HSE06 run on monoclinic HfO2 (P21/c), C on O's site next to Mg on Hf's site, charge 0, spin 1, on the O site with 3 Hf at a mean 2.08 Å, about C1 symmetry, nucleus: Hf with 6 O at 2.09 to 2.18 Å and 1 C at 2.34 Å, 2.34 Å from the atom with the most spin (remark: the ground state is unsure; the isotropic part lacks core polarization) finished: smallest-magnitude principal value of the ¹⁷⁷Hf hyperfine tensor = 46.5 MHz, intermediate-magnitude principal value of the ¹⁷⁷Hf hyperfine tensor = 47.9 MHz, ¹⁷⁷Hf A-tensor eigenvalue of largest magnitude = 62.3 MHz